compound	symmetry	case	functional	remark	E_vac − E_CBM [eV]
zirconium(IV) fluoride	Ccce, No. 68	sheet, 3-layer	AM05	-	4.22
silver aluminum disulfide	Pna2_1, No. 33	(010)-oriented surface, thickness t = 15.7 Å	mBEEF	-	3.71
GaZn2AgO4	I-42m, No. 121	(100)-oriented surface, thickness t = 7.2 Å	HSE06 hybrid DFT	-	5.57
CuBaAs	P2_13, No. 198	(001)-oriented surface, thickness t = 6.6 Å	DFT-LDA	-	2.49
Pt2SnO6	-	neutral vacancy on the O sublattice (VO) (next to 3 Pt) in a sheet, 27-atom supercell	GAM	doubtful	5.94
Sn2PbCs2Te4	C2/m, No. 12	(010)-oriented surface, thickness t = 6.6 Å	r2SCAN meta-GGA	-	3.00
TlCaTeI	-	sheet	DFT (PBEsol)	doubtful	3.54
Ba4GeBr4	C2/m	(110) surface, 13.5 Å film	DFT (PBEsol)	-	2.24
Cd5S3SeTe	Imm2, No. 44	(100)-oriented surface, thickness t = 4.3 Å	r2SCAN meta-GGA	-	3.60
SnPbCa2O6	-	(010) film, thickness t ≈ 12 Å (ordered-cell indices)	HSE06 hybrid DFT	-	4.98
CdZn4Te5	Cm	(010) surface, 4.3 Å film	sX-LDA	-	3.26
calcium diiodide	R-3m, No. 166	sheet, number of layers: 1	HLE17	-	3.79